First-principles data

crystal	space group	system	method	remark	work function φ [eV]	experiment
SnZrS2Se2	P2/m	sheet, 3L	PBE+D3(BJ)	-	6.08	-
TiNbSi2	Immm	(100) surface, 3.6 Å film	GGA-PBEsol	-	3.34	-
rock-salt manganese monoxide	-	(110) surface plane, 4.7 Å thick layer	GGA-PBE	not the ground state	3.37	-
ordered Zr0.5Ti0.5N	P-6m2	(11-20) surface plane, 9.2 Å thick layer	GGA-PBE	-	3.59	-
BiSbSe3	-	Mn substituting for Bi in a sheet, 25% Mn	GGA-PBE	doubtful	5.34	-
NiPtSi2	Pmn21	(100) surface plane, 10.6 Å thick layer	r²SCAN	-	4.96	-
Pt2LaGeSi	-	(010) film, ~11 Å thick ({100} of the parent tetragonal lattice), outermost La replaced by Sc	GGA-PBEsol	-	4.54	-
Cd2NF	R-3m	(11-20) surface plane, 3.5 Å thick layer	GGA-PBEsol	-	4.61	-
ordered WSi1.5Ge0.5	Amm2	(010) surface plane, 9.1 Å thick layer	GGA-PBE	-	4.41	-
ordered TaGa0.5Al0.5	Pmmm	(110) surface plane, 9.3 Å thick layer	GGA-PBE	-	4.55	-
Zr2Hf2S4Te3Se	-	sheet	GGA-PBE	-	5.05	-
Co2CdSi	P4/mmm	(110) surface, 5.9 Å film	GGA-PBEsol	-	4.55	-
cobalt disilicide (CoSi2)	-	(110) film, ~8 Å thick, outermost Si replaced by W	GGA-PBEsol	-	5.15	-
W3NbTeS3Se4	-	sheet	LDA	doubtful	5.75	-
CsCl-type rhodium aluminide	-	(110) surface plane, 12.7 Å thick layer	GGA-PBE	-	4.87	-
SnFe3	-	(0001) film, ~8 Å thick, outermost Sn replaced by Si	GGA-PBEsol	-	4.68	-
MoIrO5	Amm2	(110) surface plane, 4.1 Å thick layer	SCAN	-	6.55	-
ordered CoGe0.5Si0.5	P21	(100) surface plane, 13.4 Å thick layer	LDA	-	4.81	-
Al2RhLi	Fm-3m	(110) surface plane, 8.5 Å thick layer	GGA-PBEsol	-	3.86	-
W	Im-3m	(110) surface, 8.9 Å film	GGA-PBEsol	-	4.95	work function 5.22 eV (single crystal, (110) face, field emission)
TaHfSe4	-	bismuth on the selenium site (next to 2 Hf and 1 Ta) in a sheet, 4.17% Bi substitution	LDA	doubtful	5.18	-
ZrTiS2	P4mm	(110) surface, 7.4 Å film	GGA-PBEsol	-	3.24	-
B2 PdCu	Pm-3m	(110) surface, 6.3 Å film	r²SCAN	-	5.01	-
LiC12	P6/mmm	sheet, 1 layer	LDA	-	3.64	-